We ran r2SCAN+rVV10 on KAgScCl5 [C2/c] and found that its field gradient Vzz (Sc) is 2.09 ×10²¹ V/m², its field gradient's asymmetry (Sc) is 0.80, its quadrupole coupling size (Sc) is 11.1 MHz and its highest NQR line (Sc) is 2.22 MHz.
When IrSc2Y [Pnma, orthorhombic] is calculated with r2SCAN meta-GGA, the field gradient Vzz (Y) is 6.09 ×10²¹ V/m², the field gradient's asymmetry (Y) is 0.92, the field gradient Vzz (Sc) is 3.35 ×10²¹ V/m², the field gradient's asymmetry (Sc) is 0.88, the quadrupole coupling size (Sc) is 17.8 MHz and the highest NQR line (Sc) is 3.50 MHz.